| Formula | Case | Functional | Remark | Result |
|---|---|---|---|---|
| cubic Y2O3 | point defect Si_Y, charge +2, spin 1/2, on the Y site with 6 O at a mean 2.28 Å, about C1 symmetry, nucleus: O with 1 Si at 1.68 Å and 3 Y at 2.48 to 2.78 Å, 2.75 Å from the atom with the most spin | DD-PBE0 on HSE06 geometries | - | ¹⁷O isotropic hyperfine coupling constant -7.73 MHz; ¹⁷O anisotropic hfi parameter (A∥ − a)/2 -9.25 MHz; CQ(¹⁷O) -3.86 MHz; spin density integrated over the atom's Voronoi cell 0.050 electrons |
| amorphous Ga-Zn oxide (Ga:Zn = 1:2) | O atom (neighbours Ga at 1.86 Å (which has 4 O), Ga at 1.90 Å (5 O), Zn at 1.96 Å (4 O); 3.1 Å from the defect) at an O vacancy holding two H (charge 0; as two H on metals; the missing O was bonded to 4 Zn; nearest metals Zn at 1.6 Å, Zn at 1.8 Å, Zn at 2.3 Å, Zn at 2.6 Å and Zn at 3.4 Å) | HSE06 ΔSCF on r2SCAN geometries | not checked against measurements; a learned potential made the glass | O 1s BE shift vs. mean O BE of the defect-free film -0.47 eV |
| intermediate of the gas-phase silylation Rh(acac)(cod) + SiH2Cl2 → Rh(SiHCl2)(cod) + Hacac | singlet, whose only reacting bonds are the old Rh-O and the new Rh-Si; Hacac: acetylacetone (enol), acac: acetylacetonate, cod: 1,5-cyclooctadiene | r2SCAN-D4//ωB97X-D3(BJ) | not checked against measurements | enthalpy minus the summed enthalpies of the isolated reactants, all at 298 K -27.3 kJ mol⁻¹ |
| Ni | nickel-vacancy-assisted migration of nickel-site zinc, path: the lowest for long-range travel | RPBE | - | activation barrier for hopping 1.11 eV |
| product complex of the gas-phase ligand exchange Hf(N(CH3)2)4 + SiH(CH3)3 → HfH(N(CH3)2)3 + Si(CH3)3(N(CH3)2) | singlet spin state | PBE0-D3(BJ)//ωB97X-D3(BJ) | not checked against measurements | enthalpy minus the summed enthalpies of the isolated reactants, all at 298 K 2.0 kJ mol⁻¹ |
| SiF3CH3* dissociation to SiF2CH3* and F* on NiSi(010) with mixed Ni/Si termination (indexed with b < a < c) | - | rev-vdW-DF2 | not checked against measurements | energy change of the surface reaction, each species adsorbed on its own -0.56 eV |
| m-ZrO2 | Mg_Zr–N_O complex, q = 0, S = 1/2, 3-fold coordinated O site with a mean Zr–O distance of 2.09 Å, approximate C1 symmetry | DD-PBE0 on HSE06 geometries | - | total spin population on the Mg atoms 0.01 electrons; total spin population on the N atoms 0.70 electrons; total spin population on the O atoms 0.29 electrons; total spin population on the Zr atoms 0.00 electrons |
| bare 2×2-reconstructed Si(111) containing adatoms and rest atoms, following fluorine adsorption to 11.7 × 10¹⁴ cm⁻² | lateral cell area of 1.53 nm² | r2SCAN+rVV10 | a rebuilt layer, which a real surface needn't reach | broken backbonds per supercell 9 |